According to GGA-PBE, PdNiAg₂(110) (Pmmm, No. 47) (6.9 Å thin film) has an average DOS within approximately ±0.2 eV of the Fermi level of 1.034 states/eV per atom, a spin polarization near E_F of -69.46 % and a largest on-site spin moment of 0.674 μB. At the WC level, GaBSb₂ (R3m, No. 160) (remark: doubtful) shows an average DOS within approximately ±0.2 eV of the Fermi level of 0.053 states/eV per atom. According to GGA-PBE, Ni₃In₂Bi₂(110) (C2/m, No. 12) (4.0 Å thin film) has a WF of 4.02 eV. According to optB88-vdW, GeSb2SeTe3 (R3m) has an average volume per atom of 31.6 Å3/atom. At the rVV10 level, a sheet of InCr3O4Cl4 (Pmm2) (1 layer) (remark: doubtful) shows an electron affinity χ of 4.79 eV. At the EAM (force field) level, TiTaMo2 (Imm2) shows an average volume per atom of 16.6 Å3/atom. At the PBE+D3(BJ) level, Na3Cl2Br (P-6m2) shows a m_h* (harmonic average over directions) of 1.150 m0. According to DFT-LDA, orthorhombic MgGeN₂(100) (Pna2₁, No. 33) (5.5 Å thin film) has an IP of 5.19 eV. At the GGA-PBE level, In₄GaPAs₄(010) (Imm2, No. 44) (8.4 Å thin film) shows an IP of 4.77 eV. At the PET-OMat-S (machine-learned potential) level, Cs₂PbCdBr₃Cl₃ (Cmmm, No. 65) shows a formation energy from the elements of -1.53 eV per atom. At the HSE level, B₃NP₂(100) (Imm2, No. 44) (9.0 Å thin film) shows an electron affinity χ of 4.19 eV. According to GGA-PBE, α-Mg₃Bi₂(112̄0) (4.7 Å thin film) has a surface energy γ of 0.34 J/m². At the GGA-PBEsol level, TiIrSi₂(010) (P2₁/m, No. 11) (8.0 Å thin film) shows a surface energy γ of 1.56 J/m². According to GGA-PBE, Pb on the Ag site (Pb_Ag) (site 1 of 2) in Ag₃Sb (Pmmn, No. 59) (4.17% Pb doping) has an average DOS within approximately ±0.4 eV of the Fermi level of 0.264 states/eV per atom. At the GGA-PBE level, the (010) surface of HfZrH4 (C2/m) (3.5 Å film) shows a surface energy γ of 1.60 J/m². At the PET-OMat-S (machine-learned potential) level, W on the Hf site (W_Hf) in HfZr₃C₃N (R3m, No. 160) (1 in every 4 substituted) shows a substitutional energy of 3.01 eV.